{"formula": "gas-phase dissociative ionization e⁻ + InMe2(SiMe3) → InMe(SiMe3)⁺ + CH3 + 2 e⁻", "xc": "ωB97M-V//ωB97X-D3(BJ)", "remark": "not checked against measurements", "0 K thermochemical limit for the reaction [eV]": 8.04}
{"formula": "oxygen vacancy in amorphous mixed Ga–Zn oxide, metal ratio Ga:Zn = 1:5", "case": "structure 7, 150 atoms per cell", "xc": "DFT (r2SCAN)", "remark": "a learned potential made the glass; not checked against measurements", "E_mean over all locally relaxed O sites − E_min (lowest found), charge state +2 [eV]": 1.61, "standard deviation of the energy among all O sites at charge state +2 after local relaxation only [eV]": 0.71}
{"formula": "Ni–Te pair (neutral atoms, isolated)", "case": "lowest electronic state found, relative to the separated-atom limit", "xc": "scalar-relativistic r2SCAN", "remark": "not checked against measurements", "V(r = 1.3 Å) [eV]": 37.22, "V(r = 1.4 Å) [eV]": 22.35, "V(r = 1.5 Å) [eV]": 12.81, "V(r = 1.6 Å) [eV]": 6.646, "V(r = 1.8 Å) [eV]": 0.137, "V(r = 2 Å) [eV]": -2.347}
{"formula": "Ni replacing Cu at the (101)[010] STGB in θ-CuAl2", "case": "area per solute atom of 0.92 nm²", "xc": "DFT (r2SCAN)", "remark": "not checked against measurements; a lower structure of the clean boundary exists", "solute segregation energy to the energetically preferred site from a substitutional site in bulk CuAl2 (negative if bound) [eV]": -0.10}
{"formula": "iPrOH adsorbed on fluorinated rutile TiO2(110), with 5.2 terminal F and 5.2 bridging F per nm²", "case": "molecular adsorption, coverage 0.87 nm⁻²", "xc": "HSE06-D3//r2SCAN+rVV10", "remark": "not checked against measurements; depends on the slab's thickness; the surface is metastable, as it has a lower form", "binding energy to the surface (negative if bound) [eV]": -0.63}
{"formula": "amorphous Al2O3 with 7.2 OH/nm²", "case": "bis(cyclopentadienyl)ruthenium adsorbed, 1.11 nm² slab cell, gas phase at 10 Pa", "xc": "transition-state theory on optB88-vdW//r2SCAN+rVV10", "remark": "not checked against measurements; one patch of a glass that a learned potential made; the slab has a lower form", "log10(equilibrium coverage) of the molecularly adsorbed species at 250 °C, as a fraction of sites and with reactions neglected": -3.5}
{"formula": "clean Mo(110)", "case": "reaction MoCl5 → MoCl4* + Cl* at a full inhibitor layer of ethanethiol (bound by EtSH → C2H5S* + ½ H2; 5.9 per nm²), 1.54 nm² supercell", "xc": "r2SCAN+rVV10", "remark": "the inhibitors move aside, over an unknown barrier", "shorter reacting Mo–Cl bond distance at the saddle point [angstrom]": 2.48, "longer forming-or-breaking Mo-Cl distance at the TS [angstrom]": 2.70, "saddle-point distance d_TS between the reacting Mo atoms [angstrom]": 2.86}
{"formula": "gas-phase ion-pair formation e⁻ + GaMeEt → GaEt⁺ + CH3⁻ + e⁻", "xc": "B2GP-PLYP-D3(BJ)//ωB97X-D3(BJ)", "remark": "not checked against measurements", "0 K thermochemical limit for the reaction [eV]": 8.82}
{"formula": "aqueous equilibrium [Al(H2O)6]³⁺ + C6H6NO6³⁻ ⇌ [Al(C6H6NO6)(H2O)2] + 4 H2O", "case": "ligand, in any protonation state: nitrilotriacetate", "xc": "ωB97M-V/C-PCM//B3LYP-D4 with no outer waters", "remark": "the same calculation in ωB97M-V/SMD missed its lab check", "log K for binding at 25 °C": 64.7}
{"formula": "second transition state of Si-O bond rupture in the wet etching of SiO2 by aqueous OH⁻ (cluster model Si(OH)2F-OSi(OH)3)", "case": "4 further explicit waters, etchant at 1 mol/L, associative path; at this point: Si-O breaks", "xc": "ωB97M-V/SMD//B3LYP-D4", "Si-O Wiberg bond order (bond to the leaving group)": 0.23, "IAO partial charge of the central Si [e]": 1.94, "intrinsic atomic orbital (IAO) charge of the departing oxygen [e]": -1.04}
{"formula": "the reaction CH3O* → HCHO* + H* on Al-terminated RuAl(100)", "xc": "r2SCAN+rVV10//rev-vdW-DF2", "remark": "not checked against measurements", "Δ_rE for separately adsorbed species [eV]": 0.86}
{"formula": "low-density a-InGaZnO4 (ρ = 5.24 g/cm³)", "case": "In atom (bonded to 5 O at 2.10 to 2.14 Å), sample 7, generated by quenching, no defect introduced", "xc": "r2SCAN with semicore states", "remark": "such values missed their lab check, which had only other elements; a learned potential made the glass", "¹¹⁵In nuclear quadrupole coupling constant (C_Q) [MHz]": 196}
{"formula": "chlorinated (-111)-oriented slab of monoclinic HfO2 with 9.2 × 10¹⁴ chlorine atoms per cm²", "case": "ligand transfer Cl* + Sn(acac)2 → acac* + SnCl(acac), which hands acac to a top Hf atom (originally bonded to 4 O and 3 Cl), 1.31 nm² surface cell", "xc": "r2SCAN+rVV10", "remark": "this method missed its lab check on barriers; a far lower form of the product probably exists; a lower path may exist; includes the strain of a crowded layer; the saddle may be that of another motion", "reverse activation barrier relative to the adsorbed products [eV]": 1.33}
{"formula": "B20Na3", "sg": "No. 65", "case": "relaxed using the r2SCAN functional, c the shortest axis and b the longest", "xc": "r2SCAN + Boltzmann transport with a constant mean free path", "remark": "not checked against measurements", "relative resistivity change in a transverse magnetic field (orbital effect, averaged over three axes, B times mean free path of 100 T nm) [%]": 1.8, "relative resistivity change in a transverse magnetic field (orbital effect, averaged over three axes, B times mean free path of 1000 T nm) [%]": 45, "longitudinal orbital magnetoresistance Δρ/ρ at Bℓ = 100 T nm, averaged over three axes [%]": 0.43, "longitudinal orbital magnetoresistance Δρ/ρ at Bℓ = 1000 T nm, averaged over three axes [%]": 8.3}
{"formula": "third transition state in the aqueous cleavage of the Al-O bond of Al(OH)2(H2O)-OAl(OH)2(H2O) (a cluster model of Al2O3) by oxalic acid", "case": "3 further explicit waters, etchant at 1 mol/L, a path on which the metal first binds the new group; at this point: Al-O breaks", "xc": "B3LYP-D4/C-PCM", "internuclear distance of the scissile Al–O bond to the leaving group [angstrom]": 2.745, "magnitude of the imaginary wavenumber [1/cm]": 142}
{"formula": "wurtzite Al0.75Sc0.25N containing 8.33 at.% boron relative to total cations", "case": "(0001) film, -1% biaxial strain, one Al32Sc12B4N48 SQS", "xc": "DFT (r2SCAN)", "remark": "the same calculation in r2SCAN+rVV10 missed its lab check", "squared thickness-mode coupling factor k_t² [%]": 11.1}
{"formula": "reaction Rh(acac)(CO)2* + O* → Rh(acac)(CO)* + CO2* on Rh(111) precovered with 7.6 O per nm²", "case": "1.57 nm² cell, acac: acetylacetonate", "xc": "harmonic transition-state theory on RPBE//rev-vdW-DF2", "remark": "the layer rearranges into a higher form than its reference, and a lower one may exist; the search may have missed a lower arrangement of the layer; the barrier may be too low, as DFT didn't follow the whole path; DFT didn't follow the whole path; may be too fast, as any rise to the separated fragments isn't counted", "log10 of the forward rate constant in s⁻¹ at 200 °C, per site at unit coverages": 1.6, "log10 of the forward rate constant in s⁻¹ at 300 °C, per site at unit coverages": 3.6, "log10 of the forward rate constant in s⁻¹ at 400 °C, per site at unit coverages": 5.1}
{"formula": "amorphous SiO2 with 4.1 OH/nm²", "case": "reaction O-H* + (O)2SiHCl* → (O)3SiH* + HCl (later ligand exchange; following O-H* + SiHCl3 → O-SiHCl2* + HCl and then O-H* + O-SiHCl2* → (O)2SiHCl* + HCl; the grafted Si is bonded to two O of the surface), 1.45 nm² surface cell", "xc": "rev-vdW-DF2//r2SCAN+rVV10", "remark": "not checked against measurements; one patch of a glass that a learned potential made", "best-site reaction energy, products separated [eV]": 1.06}
{"formula": "amorphous indium gallium zinc oxide with an atomic ratio of In:Ga:Zn = 4:1:1", "case": "O atom (neighbours Ga at 1.85 Å (which has 5 O), In at 2.05 Å (5 O), In at 2.05 Å (4 O)), defect-free quenched configuration #2, spectral broadening 1 eV, measured ZnO peak used as the energy calibration standard", "xc": "LAK with a full core hole on r2SCAN geometries", "remark": "such values missed their lab check; a learned potential made the glass", "O K-edge onset energy (σ = 0.25 Mb) [eV]": 532.30, "O K-edge XAS centroid (528–548 eV) [eV]": 538.36, "O K-edge XAS peak position (1st of 2 peaks) [eV]": 534.8, "energy of the 2nd of 2 peaks in the O K-edge XANES [eV]": 537.4}
{"formula": "substitutional Ni on one Si site 4.2 Å below the Si-terminated TaSi2(10-12) surface", "xc": "r2SCAN+rVV10 on rescaled rev-vdW-DF2 geometries", "remark": "the same calculation in rev-vdW-DF2 missed its lab check on pure metals", "substitutional incorporation energy of Ni from its ferromagnetic elemental solid, with the displaced Si placed in solid Si [eV]": 1.15}
{"formula": "beta-Si3N4", "sg": "P63/m", "case": "interstitial Ag, net spin 0 μB at charge -1 and 1 μB at charge -2", "xc": "HISS", "remark": "one charge is never the lowest (negative U); this method missed its lab check", "(-1/-2) CTL above the VBM [eV]": 6.09, "(-1/-2) CTL below the CBM [eV]": 0.53}
{"formula": "SiH3SiH adsorbed on Si-terminated NbSi2(10-12)", "xc": "RPBE//rev-vdW-DF2", "remark": "the same calculation in rev-vdW-DF2 missed its lab check", "formation energy w.r.t. SiH4(g) + H2(g) [eV]": -0.51}
{"formula": "oxygen vacancy in amorphous mixed In–Zn oxide, metal ratio In:Zn = 5:1", "case": "structure 2, 174 atoms per cell", "xc": "r2SCAN + transition-state theory", "remark": "a learned potential made the glass; not checked against measurements", "log₁₀(D / cm² s⁻¹) in charge state +2 at 100 °C": -17.2, "log₁₀(D / cm² s⁻¹) in charge state +2 at 200 °C": -14.1, "log₁₀(D / cm² s⁻¹) in charge state +2 at 300 °C": -12.2, "log₁₀(D / cm² s⁻¹) in charge state +2 at 400 °C": -10.9}
{"formula": "Si(100)-(2×1), with one H on each dimer atom", "case": "reaction Si-H* + CoCp2 → Si-Co(C5H5)* + CpH (ligand exchange on a hydrogen-ended surface), 1.18 nm² cell", "xc": "rev-vdW-DF2//r2SCAN+rVV10", "remark": "not checked against measurements; a spin crossing wasn't calculated; its electronic state is in doubt", "overall energy barrier including desorption (largest rise from any state to a later one) [eV]": 2.05}
{"formula": "p-OSG (SiCOH) with 2 CH3 per 3 Si (cell composition Si27C18O45H54)", "case": "reaction Si-O + NH3 → Si-NH2 + H-O of one molecule with one Si-O bond, for one 1.64 Å Si–O bond selected for low transition-state energy, attacked Si coordinated by 3 O and 1 C, leaving O by 2 Si, Si–O–Si angle 128°", "xc": "r2SCAN+rVV10", "remark": "this method missed its lab check on reaction energies; the glass is a bond-switching model", "Gibbs free energy of reaction at 25 °C with each gas at 1 bar [eV]": 0.65, "Gibbs free energy of reaction at 400 °C with each gas at 1 bar [eV]": 1.24, "Gibbs free energy of reaction at 900 °C with each gas at 1 bar [eV]": 1.98}
{"formula": "Pca21-Zr0.75Hf0.25O2 90° domain wall (head-to-tail, (101) plane)", "case": "a twin that exchanges a and c, by the operation (c,-b,a), cations ordered with one Hf in each 12-atom cell", "xc": "LDA on r2SCAN+rVV10 geometries", "remark": "not checked against measurements", "areal energy density of the domain wall [mJ/m²]": 581.5, "E_b for whole-wall migration by one step, oxygen staying within its cation tetrahedron [mJ/m²]": 55.0}
{"formula": "amorphous indium gallium zinc oxide with an atomic ratio of In:Ga:Zn = 2:1:3", "case": "O atom (bonded to 1 In, 1 Ga and 2 Zn; 3.47 Å from the defect) at interstitial H (charge +1; as a hydroxyl; nearest metals In at 2.3 Å, Zn at 2.5 Å, In at 2.6 Å, Zn at 3.0 Å and In at 3.1 Å)", "xc": "DFT (r2SCAN)", "remark": "not checked against measurements; a learned potential made the glass; without the cell's charged background, about 0.2 eV higher per unit of positive charge; with the core hole its sign may differ", "initial-state O 1s binding energy relative to the average for oxygen in the defect-free film [eV]": -0.12, "O 1s binding energy shift in the initial-state approximation, relative to the same atom without the defect [eV]": -0.06}
{"formula": "H–Re pair (neutral atoms, isolated)", "case": "lowest-energy electronic solution found, head-on encounter, energy as E_CM", "xc": "scalar-relativistic Hartree-Fock", "remark": "not checked against measurements", "r_min at 300 eV [angstrom]": 0.3714, "r_min at 1000 eV [angstrom]": 0.2231, "r_min at 3000 eV [angstrom]": 0.1294}
{"formula": "zinc-blende InP", "sg": "F-43m", "case": "F on P's site, neutral, F relaxed off the site, like an interstitial beside a vacancy, 1e20 defects/cm³, 300 K, relaxation-time approximation", "xc": "r2SCAN + T-matrix and Boltzmann transport", "remark": "this method missed its lab check; rough, as an atom is too loosely held to be harmonic", "upper cutoff frequency for 50% of the cumulative phonon thermal conductivity [THz]": 0.72, "phonon MFP Λ at κ_cum/κ_L = 50% [nm]": 690}
{"formula": "P21/c HfO2 with 6.25% of the cations replaced by Lu, charge-balanced by O vacancies at 1.56% site concentration", "case": "cell and ions relaxed to zero stress, single Hf30Lu2O63 SQS cell", "xc": "r2SCAN+rVV10", "average effective coordination number of Lu": 6.3, "mean interatomic distance from Lu to its bonded neighbors [angstrom]": 2.199, "average effective coordination number of Hf": 6.7, "mean interatomic distance from Hf to its bonded neighbors [angstrom]": 2.124, "average effective coordination number of O": 3.4, "mean interatomic distance from O to its bonded neighbors [angstrom]": 2.129}
{"formula": "gas-phase reaction Co(iPrCp)2 → Co(iPrCp) + iPrCp", "xc": "ωB97M-V//PBE0-D3(BJ)", "remark": "not checked against measurements; a ground state's spin is unsure", "enthalpy of bond dissociation at 298 K [kJ/mol]": 356.4, "Gibbs energy change on reaction at 298 K and 1 bar [kJ/mol]": 287, "Gibbs energy change on reaction at 500 K and 1 bar [kJ/mol]": 239, "Gibbs energy change on reaction at 700 K and 1 bar [kJ/mol]": 192}
{"formula": "dissociative electron attachment to gas-phase MnO2F yielding MnO2⁻ + F", "xc": "CCSD(T)//ωB97X-D3(BJ)", "remark": "not checked against measurements; some of this molecule's thresholds have a large triples correction; a ground state's spin is unsure; spin-contaminated", "0 K thermochemical limit for the reaction [eV]": 2.35}